{"formula": "α-cristobalite SiO2(101) with 4.9 single silanols per nm²", "case": "etch step (*CH2)SiF2(CH3) + HF(g) + H2O(g) → *CH3 + H2O(g) + SiF3(CH3)(g) (HF breaking the last Si-C back bond, with H2O as the proton's relay), 1.63 nm² cell", "xc": "r2SCAN+rVV10", "remark": "not checked against measurements", "coadsorption energy of the two molecules before reaction (negative = bound) [eV]": -1.32, "net reaction energy including product desorption, relative to the separated reactants [eV]": -1.22, "ΔE from separated reactants to adsorbed products, prior to desorption [eV]": -2.25, "co-desorption energy of the two gaseous products [eV]": 1.04}